crystal & symmetry & case & theory & remark & result \\
\hline
ZrPtS4 & Imma & - & PBE & - & mean atomic volume 21.9 Å3/atom \\
L12-ordered Au3Cu & - & (111) slab, film thickness 6.9 Å & SCAN & doubtful: it includes the strain energy of another functional's geometry & surface formation energy 0.98 J m⁻² \\
IrNiGe2 & P2_1/m, no. 11 & - & PBE & doubtful: it includes the strain energy of another functional's geometry & heat of formation -0.32 eV atom⁻¹ \\
zinc blende SnGe & - & - & LDA & doubtful: it includes the strain energy of another functional's geometry & heat of formation 0.05 eV atom⁻¹ \\
HfPdSi & - & (001)-oriented film, t ≈ 11 Å, outermost Si atoms replaced with Ni & LDA & - & density of states within about 0.2 eV of the Fermi energy 0.716 states/eV per atom \\
Ru2Ni3PtAl6 & Cm, no. 8 & - & r2SCAN & - & heat of formation -0.80 eV atom⁻¹ \\
TaNbCN & Pmm2, no. 25 & niobium-site lead (Pb_Nb), 1 of 8 replaced & PBE & - & cell parameter a 2.894 angstrom; b 3.043 angstrom; lattice constant c 5.246 angstrom; avg. dopant–NN distance (6 neighbors) 2.530 angstrom; volumetric strain based on volume per atom 2.889 % \\
Co2PAs & Pmn21 & (010) surface, 15.6 Å film & PBEsol & - & density of states within about 0.2 eV of the Fermi energy 0.640 states/eV per atom \\
Sn2GeSi & R3m & (11-20) surface, 4.3 Å film, hydrogen-capped & PET-OMAD-S (machine-learned potential) & - & surface energy referenced to the bulk and molecular H2 0.341 J m⁻² \\
B3N2P & Cm, no. 8 & neutral phosphorus on the nitrogen site (P_N) (site 4 of 4), 36-atom supercell, referenced to the pure elements & WC & doubtful: it includes the strain energy of another functional's geometry & energy of formation 3.81 eV \\
Zn2C & P4_2/mnm, no. 136 & (001) slab, film thickness 8.2 Å & optB86b-vdW & doubtful: it includes the strain energy of another functional's geometry & surface formation energy 1.55 J m⁻² \\
ScVSi2 & Pmn2_1, no. 31 & - & WC & doubtful: it includes the strain energy of another functional's geometry & heat of formation -0.66 eV atom⁻¹ \\
Co6NiPtSi8 & R3 & - & PBE & - & density ρ 7.572 g/cm^3; mean nearest-neighbour distance 2.329 angstrom; cell parameter a 6.348 angstrom; lattice constant c 15.68 angstrom; mean Pt–neighbor distance (13 nearest neighbors) 2.627 angstrom; mean Ni–neighbor distance (13 nearest neighbors) 2.553 angstrom \\
Ni5Cu & Cm, no. 8 & - & PBE & - & magnetic moment 0.46 μB per atom \\
tetragonal magnesium hydride & - & - & AM05 & - & calculated electronic band gap 3.50 eV \\
Sc2TiSiO7 & Cm, no. 8 & (010) slab, film thickness 4.3 Å & WC & - & ionization potential (IP) 5.31 eV \\
Hf3ZrS12 & - & sheet & vdW-DF2 & doubtful: it includes the strain energy of another functional's geometry & heat of formation -1.30 eV atom⁻¹ \\
BaSr & Pm-3m, no. 221 & barium-site sodium (Na_Ba), 1 of 16 replaced & r2SCAN & doubtful: it includes the strain energy of another functional's geometry & substitution energy E_sub 0.23 eV \\
Sc4O3S3 & R32 & - & r2SCAN & - & cell parameter a 5.850 angstrom; lattice constant c 16.21 angstrom \\
RhCo4Ni2 & R3m, no. 160 & (11-20) slab, film thickness 6.4 Å & PBE & - & density of states within about 0.2 eV of the Fermi energy 1.299 states/eV per atom; spin polarisation near the Fermi level -59.96 %; max. atomic spin moment ms 1.988 μ_B \\
Ta2Nb2MoWP6 & Amm2, no. 38 & - & PBEsol & - & mean atomic volume 15.1 Å3/atom \\
SiGe7 & R3, no. 146 & - & GFN1-xTB (tight binding) & - & mean atomic volume 22.2 Å3/atom \\
BaSeS & Cc, no. 9 & (010) slab, film thickness 4.9 Å & PBE & - & calculated electronic band gap 1.67 eV \\
Zn3S2Se & Cc, no. 9 & (010) slab, film thickness 17.2 Å & PBE+D3 & doubtful: it includes the strain energy of another functional's geometry & surface formation energy 0.73 J m⁻² \\